Simulation summary

formula & case & method & remark & result \\
\hline
adsorbed atomic O on Al-terminated Al$_3$Ta(110) & - & r²SCAN+rVV10//rev-vdW-DF2 & the same calculation in rev-vdW-DF2 missed its lab check & formation energy (against H2O(g) and H2(g)) -1.59 eV \\
pair of neutral Cl and Rb atoms in vacuum & lowest electronic state found, relative to the separated-atom limit & scalar-relativistic Hartree-Fock & not checked against measurements & interaction energy (1.1 Å apart) 90.49 eV; interaction energy (1.2 Å apart) 61.92 eV; interaction energy (1.3 Å apart) 43.36 eV; interaction energy (1.4 Å apart) 31.07 eV; interaction energy (1.5 Å apart) 22.48 eV; interaction energy (1.6 Å apart) 16.41 eV \\